DFT results

r2SCAN meta-GGA gives YMgPt2Ge2 (No. 164) a density of electronic states at ε_F of 0.38 per eV per atom.
r2SCAN meta-GGA gives Nb2Fe3Cu (No. 194) a density of electronic states at ε_F of 0.83 per eV per atom.
r2SCAN meta-GGA predicts that IrPt2Sn4 (No. 166) has a density of electronic states at ε_F of 0.33 per eV per atom.
r2SCAN meta-GGA predicts that BaLa3In4 (No. 51) has a density of electronic states at ε_F of 0.55 per eV per atom.
r2SCAN meta-GGA predicts that NiInSb (No. 216) has a density of electronic states at ε_F of 0.34 per eV per atom.
r2SCAN meta-GGA gives ZrTiPt6 (No. 123) a density of electronic states at ε_F of 0.16 per eV per atom.
r2SCAN+rVV10 gives Li2ScPaTe4 (No. 10) a density of electronic states at ε_F of 0.33 per eV per atom.
r2SCAN meta-GGA gives W2FeRh9 (No. 123) a density of electronic states at ε_F of 0.56 per eV per atom.
r2SCAN meta-GGA predicts that Ba2Ag3Zn4Sn (P-4m2) has a density of electronic states at ε_F of 0.48 per eV per atom.
r2SCAN meta-GGA predicts that Sc3PdO (I4/mcm) has a density of electronic states at ε_F of 0.84 per eV per atom.
r2SCAN meta-GGA predicts that Pd12Cu6Ga (No. 148) has a density of electronic states at ε_F of 0.65 per eV per atom.
r2SCAN meta-GGA predicts that LaNiSn2 (No. 63) has a density of electronic states at ε_F of 0.47 per eV per atom.
r2SCAN meta-GGA gives La2Ir4GaP3 (P-4m2) a density of electronic states at ε_F of 0.55 per eV per atom.
r2SCAN meta-GGA predicts that Y2MnC4 (P-1) has a density of electronic states at ε_F of 0.26 per eV per atom.
r2SCAN meta-GGA predicts that TiNbGe2Sb2 (No. 99) has a density of electronic states at ε_F of 0.33 per eV per atom.
r2SCAN meta-GGA predicts that Ba2Pt6SiSb (No. 12) has a density of electronic states at ε_F of 0.35 per eV per atom.